First-principles data

interstitial H near the interface of Al2O3 on In0.5Ga0.5As(110), 0.1 Å into the amorphous Al2O3 from interface 2, the lower (110) face of In0.5Ga0.5As against Al2O3, bonded to 1 As at charge +1, bonded to 1 As at charge -1 by HISS (remark: one site in one model; shallow levels aren't counted) -> energetically favoured charge state with EF at the top of the In₀.₅Ga₀.₅As valence band 1 e, stable defect charge state at EF = EC of In₀.₅Ga₀.₅As -1 e